Hf2OTi2 (P4/mmm) (-1% uniaxial strain parallel to [110]) was studied in r2SCAN, where its mean transverse strain equals 0.220 %.
Within r2SCAN, AlB3N4 (P-4m2) (+1.5% uniaxial strain parallel to [110]) is found to have a mean transverse strain of -0.344 %.
Within r2SCAN, AlGa3P2Sb2 (P3m1) (+1% uniaxial strain parallel to [11-20]) is found to have a mean transverse strain of -0.218 %.
Within r2SCAN, GeSi2 (I-4m2) (+2.4% uniaxial strain parallel to [001]) is found to have a mean transverse strain of -0.596 %.
Within r2SCAN, BaIrO6Rh (P312) (+0.5% uniaxial strain parallel to [0001]) is found to have a mean transverse strain of -0.074 %.
Within r2SCAN, InAl2NP2 (I-4m2) (-4.5% uniaxial strain along [001]) is found to have a mean transverse strain of 1.422 %.
CGe5Si2 (P3m1) (+0.75% uniaxial strain parallel to [11-20]) was studied in r2SCAN, where its mean transverse strain equals -0.153 %.
Within r2SCAN, GeLi2PbS4 (I-42m) (-1.2% uniaxial strain parallel to [001]) is found to have a mean transverse strain of 0.361 %.
1T-VS2 (P-3m1) (-1.2% uniaxial strain along [11-20]) was studied in r2SCAN+D3(BJ), where its mean transverse strain equals 0.246 %.
Within r2SCAN+D3(BJ), WMoS3Se (P3m1) (+3.6% uniaxial strain along [0001]) is found to have a mean transverse strain of -0.095 %.
Within r2SCAN, 8H-CSi (P6_3mc) (-1.5% uniaxial strain parallel to [0001]) is found to have a mean transverse strain of 0.129 %.
Within r2SCAN, Hf2N3Y (P-3m1) (+2% uniaxial strain parallel to [0001]) is found to have a mean transverse strain of -0.461 %.
Within r2SCAN, AsI6Li2Tl (R-3) (+1% uniaxial strain parallel to [0001]) is found to have a mean transverse strain of -0.166 %.
Within r2SCAN+rVV10, hexagonal GeSb4Te7 (P-3m1) (+1.6% uniaxial strain along [1-100]) is found to have a mean transverse strain of -0.511 %.
Within r2SCAN, Sn3Si7 (I-4m2) (+1.5% uniaxial strain along [110]) is found to have a mean transverse strain of -0.422 %.
Within HSE06, BaAl2O4 (P6322) (-1.5% uniaxial strain along [0001]) is found to have a mean transverse strain of 0.340 %.
Within HSE06, CuIO6Sr (P312) (-0.75% uniaxial strain parallel to [1-100]) is found to have a mean transverse strain of 0.247 %.
Within r2SCAN, Hg3MgTe5Zn (R3m) (-1.2% uniaxial strain parallel to [11-20]) is found to have a mean transverse strain of 0.393 %.
MgO2Zn (P3m1) (+3% uniaxial strain parallel to [0001]) was studied in r2SCAN, where its mean transverse strain equals -0.893 %.
CdCN2 (R-3m) (+1.5% uniaxial strain along [1-100]) was studied in PBEsol, where its mean transverse strain equals -0.421 %.
Within r2SCAN, hexagonal La2O3 (P-3m1) (+1.5% uniaxial strain along [1-100]) is found to have a mean transverse strain of -0.614 %.
BeHg3S3Te (R3m) (-2.4% uniaxial strain parallel to [1-100]) was studied in HSE06, where its mean transverse strain equals 0.793 %.
MoNbS3Se (P3m1) (+0.75% uniaxial strain parallel to [11-20]) was studied in r2SCAN+D3(BJ), where its mean transverse strain equals -0.166 %.
GaSnSb (P-3m1) (+3% uniaxial strain along [1-100]) was studied in r2SCAN, where its mean transverse strain equals -0.673 %.
Hf2CrMn3 (R-3m) (-0.75% uniaxial strain along [1-100]) was studied in r2SCAN (remark: doubtful), where its mean transverse strain equals 0.102 %.
CN2O2Y2 (P6_3/mmc) (+1.5% uniaxial strain parallel to [0001]) was studied in r2SCAN, where its mean transverse strain equals -0.452 %.
1T-HfS2 (-4.5% uniaxial strain parallel to [11-20]) was studied in r2SCAN+D3(BJ), where its mean transverse strain equals 0.753 %.
Within r2SCAN, chalcopyrite-type CuN2P (-2.4% uniaxial strain parallel to [001]) is found to have a mean transverse strain of 0.956 %.
2H-SnS2 (P-3m1) (+1.6% uniaxial strain along [11-20]) was studied in r2SCAN+D3(BJ), where its mean transverse strain equals -0.430 %.
GaAl2P2Sb (I-4m2) (-3.6% uniaxial strain along [001]) was studied in r2SCAN, where its mean transverse strain equals 1.206 %.
Ge2SiSn (P3m1) (+3% uniaxial strain parallel to [1-100]) was studied in r2SCAN, where its mean transverse strain equals -0.627 %.
Within r2SCAN, LaAgOSe (P4/nmm) (-2% uniaxial strain along [001]) is found to have a mean transverse strain of 0.526 %.